Within HSE06-D3(BJ)//r2SCAN+rVV10, the reaction O-H* + AlMe2(OiPr) → O-AlMe(OiPr)* + CH4 (AlMe2(OiPr) = isopropoxodimethylaluminium) on a-SiO<sub>2</sub> with an OH site density of 4.1 sites/nm² (1.45 nm² cell) (remark: not checked against measurements; one patch of a glass that a learned potential made; the slab has a lower form) is found to have a reaction energy between isolated reactants and isolated products of -3.09 eV.
*CH<sub>3</sub>C(CH)NCCH<sub>2</sub> → *CH<sub>3</sub>CCH + *CH<sub>2</sub>CN on the Si-terminated (111) facet of CoSi<sub>2</sub> was studied in optB88-vdW//rev-vdW-DF2 (remark: not checked against measurements), where its reaction energy E<sub>rxn</sub>, non-interacting separate adsorbates equals 0.17 eV.
Within ωB97M-V//r2SCAN+rVV10, the reaction Ru(tmm)(CO)3 → Ru(tmm)(CO)2* + CO (Ru(tmm)(CO)3 = tricarbonyl(trimethylenemethane)ruthenium) at a full inhibitor layer of butylamine (bound by BuNH2 → C4H11N*; 1.7 per nm²) on amorphous Si3N4 with 4.3 NH2 and 4.3 NH per nm² (1.16 nm² cell) (remark: not checked against measurements; its edge-sharing tetrahedra may be unusually reactive; one patch of a glass that a learned potential made; the reference layer relaxed to a lower form; the slab has a lower form) is found to have an adsorbed-product state energy with respect to the isolated reactants of -0.05 eV and a reaction energy between isolated reactants and isolated products of 0.10 eV.
Within HSE06-D3(BJ)//r2SCAN+rVV10, the etch step (*Si)2(*SiCl)GeCl + H(g) → (*Si)2GeHCl + *SiCl• (H• breaking the Ge-Si dimer bond, from the Ge side) on 2×1-reconstructed Si<sub>0.5</sub>Ge<sub>0.5</sub>(100) surface, one Cl per dimer atom (at a site where one Ge atom starts bonded to Cl at 2.16, Si at 2.40, Si at 2.41, Si at 2.46 Å, 1.22 nm² cell) (remark: not checked against measurements; one random arrangement of the alloy; other bonds change too) is found to have a reaction energy from the separated reactants to the product of -1.45 eV.
the reaction CH<sub>3</sub>N(CH<sub>2</sub>)CHC(CH<sub>2</sub>)O* + O* → CH<sub>2</sub>N(CH<sub>2</sub>)CHC(CH<sub>2</sub>)O* + OH* on the Cu(111) surface was studied in r2SCAN+rVV10//rev-vdW-DF2 (remark: not checked against measurements), where its reaction energy E<sub>rxn</sub>, non-interacting separate adsorbates equals -0.11 eV.
The reaction Si-CH3 + H2 → Si-H + CH4 of one molecule with one Si-CH3 bond in porous organosilicate glass (SiCOH) with two methyl groups to three Si (modelled as Si27C18O45H54) (at one 1.84 Å bond picked as typical, with the attacked Si bonded to 3 O and 1 C, and the leaving C to 3 H and 1 Si at angles of 111°, 111° and 111° to the bond) was studied in PBE0-D3(BJ) on r2SCAN+rVV10 geometries (remark: the same calculation in r2SCAN+rVV10 missed its lab check on reaction energies; the glass is a bond-switching model), where its net reaction energy (zero at infinitely separated molecule and glass, byproduct evolved as free gas, exothermic negative) equals -0.02 eV.
Within r2SCAN+rVV10//rev-vdW-DF2, ring-opening reaction of cyclo[CH(O)CHCHCHCH]* to adsorbed CHCHCHCHCHO over Ir(111) (remark: not checked against measurements) is found to have a reaction energy E<sub>rxn</sub>, non-interacting separate adsorbates of -0.17 eV.
Within r2SCAN+rVV10//rev-vdW-DF2, CH<sub>3</sub>CHCHC(a) → CH<sub>2</sub>CHCHC(a) + H(a) on the Si-terminated (111) face of TiSi<sub>2</sub>, Strukturbericht C54 (remark: not checked against measurements; the surface itself rearranges) is found to have a reaction energy E<sub>rxn</sub>, non-interacting separate adsorbates of 0.15 eV.
the reaction Ti(N(CH3)2)3(Cp)* → Ti(CH3NCH2)(N(CH3)2)2(Cp)* + H* on Al-terminated Al3Ti(110) was studied in rev-vdW-DF2 (remark: this method puts whole depositions too far uphill), where its reaction energy E<sub>rxn</sub>, non-interacting separate adsorbates equals 0.38 eV.
Within r2SCAN+rVV10//rev-vdW-DF2, the reaction Co(CH2CHCH2)* → Co(CH2CHCH)* + H* on Co/Si-terminated CoSi(100) (remark: this method puts whole depositions too far uphill; the slab's lower magnetic state isn't used) is found to have a reaction energy E<sub>rxn</sub>, non-interacting separate adsorbates of 0.53 eV.
the reaction MoH2* → MoH* + H* on Si-terminated tetragonal MoSi2(112) was studied in RPBE//rev-vdW-DF2 (remark: this method puts whole depositions too far uphill), where its reaction energy E<sub>rxn</sub>, non-interacting separate adsorbates equals -0.14 eV.
*Al(CH<sub>3</sub>)<sub>2</sub>Cl<sub>2</sub> → *Al(CH<sub>3</sub>)Cl<sub>2</sub> + *CH<sub>3</sub> on the Al-terminated (100) facet of RuAl was studied in RPBE//rev-vdW-DF2 (remark: this method puts whole depositions too far uphill), where its reaction energy E<sub>rxn</sub>, non-interacting separate adsorbates equals -0.49 eV.
Within r2SCAN+rVV10//rev-vdW-DF2, CH<sub>3</sub>C(CH)CH(a) → CH<sub>3</sub>CCH(a) + CH(a) on the tungsten (110) surface (remark: not checked against measurements) is found to have a reaction energy E<sub>rxn</sub>, non-interacting separate adsorbates of -1.85 eV.
Within rev-vdW-DF2//r2SCAN+rVV10, the reaction O-H* + MoO2Cl2 → O-MoO2Cl* + HCl at a full inhibitor layer of HCOOH (bound by HCOOH + OH* → CHO2* + H2O; 4.5 per nm²), less one molecule per cell, on a-Al<sub>2</sub>O<sub>3</sub> with an OH site density of 7.2 sites/nm² (1.11 nm² cell) (remark: not checked against measurements; one patch of a glass that a learned potential made; the slab has a lower form) is found to have an adsorbed-product state energy with respect to the isolated reactants of 0.04 eV and a reaction energy between isolated reactants and isolated products of 0.51 eV.
the reaction ScCp2Cl* + H* → ScCp2* + HCl* on Al/Sc-terminated Al3Sc(111) was studied in r2SCAN+rVV10//rev-vdW-DF2 (remark: this method puts whole depositions too far uphill), where its reaction energy E<sub>rxn</sub>, non-interacting separate adsorbates equals 1.92 eV.
Within r2SCAN+rVV10//rev-vdW-DF2, the reaction Ta(CH3O)* → Ta* + CH3O* on N-terminated ε-TaN(10-11) (remark: this method puts whole depositions too far uphill) is found to have a reaction energy E<sub>rxn</sub>, non-interacting separate adsorbates of 0.52 eV.
Within HSE06-D3(BJ)//r2SCAN+rVV10, the reaction [C2H3O2]* + Hf(NMe2)4 → NMe2* + [C2H3O2]Hf(NMe2)3* (Hf(NMe2)4 = tetrakis(dimethylamido)hafnium) at a full inhibitor layer of acetic acid (bound by AcOH + OH* → C2H3O2* + H2O; 4.1 per nm²), less one molecule per cell, on amorphous MoO3 with 4.1 OH per nm² (a model of molybdenum's native oxide) (1.46 nm² cell) (remark: not checked against measurements; a structure isn't fully relaxed; one patch of a glass that a learned potential made; the reference layer relaxed to a lower form) is found to have an adsorbed-product state energy with respect to the isolated reactants of -1.98 eV.
Within rev-vdW-DF2//r2SCAN+rVV10, the reaction Ru(tmm)(CO)3 → Ru(tmm)(CO)2* + CO* (Ru(tmm)(CO)3 = tricarbonyl(trimethylenemethane)ruthenium) at a full inhibitor layer of butanal (bound by butanal → C4H7O* + ½ H2; 3.8 per nm²), less one molecule per cell, on bare Ru(0001) slab (1.57 nm² cell) (remark: not checked against measurements; the inhibitors move aside, over an unknown barrier) is found to have an adsorbed-product state energy with respect to the isolated reactants of -1.32 eV.
The reaction O-H* + Ru(EtCp)(NC4H4) → O-Ru(EtCp)* + pyrrole (Ru(EtCp)(NC4H4) = (ethylcyclopentadienyl)(pyrrolyl)ruthenium) on Cu2O(100) with 5.6 bridging OH per nm² (a model of copper's native oxide) (1.43 nm² cell) was studied in HSE06-D3(BJ)//r2SCAN+rVV10 (remark: not checked against measurements), where its adsorbed-product state energy with respect to the isolated reactants equals 0.12 eV, its reaction energy between isolated reactants and isolated products equals 0.38 eV and its gaseous product desorption energy equals 0.26 eV.
Within r2SCAN+rVV10//rev-vdW-DF2, the surface reaction IrH(PF<sub>3</sub>)_ads → Ir(PF<sub>3</sub>)_ads + H_ads on IrAl(110), Al/Ir termination (remark: this method puts whole depositions too far uphill) is found to have a reaction energy E<sub>rxn</sub>, non-interacting separate adsorbates of 0.23 eV.
Within RPBE//r2SCAN+rVV10, the reaction GeH3* → GeH2* + H* (decomposition of an adsorbed fragment; the group's H moves to a surface Si atom that is three or more bonds from its site, and its Ge atom bonds to a surface Si atom that is bonded to its site) at the two atoms of one dimer (Si-GeH3 and Si-H) on otherwise clean Si(001) 2×1 surface with one C atom in the nearest equivalent outermost-layer site not bonded to the site (2.36 nm² cell) (remark: not checked against measurements; a bare dimer is flat rather than buckled in some state) is found to have a ΔE<sub>rxn</sub> of 0.44 eV and a reaction energy for forming the product at the most favorable site found of -0.77 eV.
Within rev-vdW-DF2//r2SCAN+rVV10, the reaction [C4H8O]H* + Hf(NMe2)4 → [C4H8O]Hf(NMe2)3* + HNMe2 (Hf(NMe2)4 = tetrakis(dimethylamido)hafnium) at a full inhibitor layer of butanal (bound by butanal + H* → C4H9O*; 3.0 per nm²), less one molecule per cell, on hydroxylated monoclinic ZrO<sub>2</sub>(-111) with 4.5 bridging OH nm⁻² (1.33 nm² cell) (remark: not checked against measurements) is found to have an adsorbed-product state energy with respect to the isolated reactants of -1.24 eV.
The reaction Sc-O + H2O → Sc-OH + H-O of one molecule with one Sc-O bond in Sc<sub>2</sub>O<sub>3</sub> in the amorphous state (at one 2.14 Å bond picked as typical, with the attacked Sc bonded to 6 O, and the leaving O to 4 Sc at angles of 97°, 98° and 118° to the bond) was studied in r2SCAN+rVV10 (remark: this method missed its lab check on reaction energies; a learned potential made the glass; other bonds change too; the search is unsure in glasses with a metal; the attacked bond doesn't fully break), where its reaction energy relative to the gas-phase molecule and the pristine glass (negative = exothermic) equals 1.47 eV.
Al(N(CH<sub>3</sub>)<sub>2</sub>)3* + TaI<sub>5</sub>* → Al(N(CH<sub>3</sub>)<sub>2</sub>)3I* + TaI<sub>4</sub>* on the Al-terminated Al<sub>3</sub>Ta(110) surface was studied in optB88-vdW//rev-vdW-DF2 (remark: this method puts whole depositions too far uphill), where its reaction energy E<sub>rxn</sub>, non-interacting separate adsorbates equals -0.78 eV.